{"formula": "Y5Zr", "sg": "Amm2, no. 38", "xc": "r²SCAN", "mean Bader atomic volume of yttrium [Å^3]": 28.0, "mean Bader atomic volume of zirconium [Å^3]": 45.6}
{"formula": "Tl3PbPu2S6", "sg": "C2/m", "xc": "r2SCAN+rVV10", "mean Bader atomic volume of thallium [Å^3]": 30.1, "mean Bader atomic volume of lead [Å^3]": 24.4, "mean Bader atomic volume of plutonium [Å^3]": 19.7, "mean Bader atomic volume of sulfur [Å^3]": 28.2}